{"formula": "UMoB4", "sg": "Cmmm", "xc": "r2SCAN", "bulk modulus [GPa]": 232}
{"formula": "Rb2VO(P2O7)", "sg": "No. 19", "xc": "r²SCAN+U", "bulk modulus [GPa]": 34}
{"formula": "Sr3Ir4In4", "sg": "No. 217", "xc": "r2SCAN", "bulk modulus [GPa]": 92}
{"formula": "Nb3FeB7", "sg": "Cmcm", "xc": "r2SCAN", "bulk modulus [GPa]": 294}
{"formula": "Sc2RhPd", "sg": "Fm-3m", "xc": "r2SCAN", "bulk modulus [GPa]": 135}
{"formula": "AgZnCr4S8", "sg": "F-43m", "xc": "r2SCAN", "bulk modulus [GPa]": 91}
{"formula": "TiTaWMo", "sg": "No. 216", "xc": "r2SCAN", "bulk modulus [GPa]": 218}
{"formula": "BaCa2WN4", "sg": "No. 31", "xc": "r2SCAN", "bulk modulus [GPa]": 82}
{"formula": "V4Mo3Pd", "sg": "P4/mmm", "xc": "r2SCAN", "bulk modulus [GPa]": 231}
{"formula": "SrGa2Ge2O8", "sg": "No. 14", "xc": "r2SCAN", "bulk modulus [GPa]": 70}
{"formula": "cryolite-type Na3AlH6", "xc": "r2SCAN", "bulk modulus [GPa]": 33}
{"formula": "PdCuAg", "sg": "No. 63", "xc": "r2SCAN", "bulk modulus [GPa]": 142}
{"formula": "Ta3W4Cr", "sg": "No. 123", "xc": "r2SCAN", "bulk modulus [GPa]": 266}
{"formula": "Ti2PtSi2", "sg": "No. 127", "xc": "r2SCAN", "bulk modulus [GPa]": 182}
{"formula": "Pt2AgGe4", "sg": "No. 12", "xc": "r2SCAN", "bulk modulus [GPa]": 102}
{"formula": "TiMoCr4", "sg": "F-43m", "xc": "r2SCAN", "bulk modulus [GPa]": 244}
{"formula": "Ca2NBr", "sg": "No. 166", "xc": "r2SCAN", "bulk modulus [GPa]": 61}
{"formula": "Cu6InGa", "sg": "Pmm2", "xc": "r2SCAN", "bulk modulus [GPa]": 136}
{"formula": "BaMg2Sb2", "sg": "I4/mmm", "xc": "r²SCAN+rVV10", "bulk modulus [GPa]": 38}
{"formula": "Y5BiSb4", "sg": "No. 166", "xc": "r²SCAN+rVV10", "bulk modulus [GPa]": 65}
{"formula": "MoRhIr6", "sg": "No. 187", "xc": "r2SCAN", "bulk modulus [GPa]": 357}
{"formula": "α-Ni2P2O7", "xc": "r²SCAN+U", "bulk modulus [GPa]": 138}
{"formula": "TiPt3Cu2", "sg": "No. 65", "xc": "r2SCAN", "bulk modulus [GPa]": 221}
{"formula": "Ca13Pd2", "sg": "P-1", "xc": "r2SCAN", "bulk modulus [GPa]": 19}
{"formula": "C16H26N2O7", "sg": "P1", "xc": "r²SCAN+rVV10", "bulk modulus [GPa]": 16}
{"formula": "C5H8N2O5", "sg": "No. 2", "xc": "r²SCAN+rVV10", "bulk modulus [GPa]": 23}
{"formula": "Ag2Au3", "sg": "No. 139", "xc": "r2SCAN", "bulk modulus [GPa]": 133}
{"formula": "Ca7Tl3N2", "sg": "No. 65", "xc": "r2SCAN", "bulk modulus [GPa]": 47}
{"formula": "Sc3Fe8Zn", "sg": "No. 160", "xc": "r2SCAN", "bulk modulus [GPa]": 120}
{"formula": "TaNb2Pt3", "sg": "No. 51", "xc": "r2SCAN", "bulk modulus [GPa]": 253}
{"formula": "Ca2IrO4", "sg": "No. 61", "xc": "r2SCAN", "bulk modulus [GPa]": 145}
{"formula": "CaLaCu4Si2", "sg": "No. 187", "xc": "r2SCAN", "bulk modulus [GPa]": 79}